First-principles data

LDA predicts that K$_{2}$Rb$_{2}$HClBr$_{2}$ (space group P2/m) (remark: doubtful: it includes the strain energy of another functional's geometry) has a mixing energy relative to K$_{4}$HClBr$_{2}$ and Rb$_{4}$HClBr$_{2}$ in the P2/m structure of 11.48 meV atom⁻¹. HSE gives ordered Rb$_{3.5}$K$_{0.5}$HClBr$_{2}$ (space group Cm) a mixing energy relative to K$_{4}$HClBr$_{2}$ and Rb$_{4}$HClBr$_{2}$ in the P2/m structure of 2.603 meV atom⁻¹.